Compound & Space group & Case & Functional & Remark & Result \\
\hline
rutile titanium dioxide & - & $\mathrm{Cl_{O}}$ defect, 1 in 16 & LAK & doubtful: it includes the strain energy of another functional's geometry & ΔE$_{sub}$ 3.54 eV \\
WMoN2 & Pmm2 & (110) surface, 5.0 Å film & PET-OMAD-S (machine-learned potential) & - & surface energy 1.85 J/m^2 \\
AuPb$_{2}$Sn$_{2}$ & Aea2, no. 41 & (100) slab, 10.4 Å film & PET-MAD-S 1.6 (machine-learned potential) & - & surface energy 0.43 J/m^2 \\
tetragonal Fe2As & P4/nmm & neutral As vacancy, 24-atom cell & DFT (PBE) & - & average outward movement of the atoms coordinating the defect site -0.285 Å; max. displacement of host atoms 0.566 Å \\